With LDA, we obtain for Cd5MgS4Se2 (Pmm2) a formation energy of -0.75 eV/atom.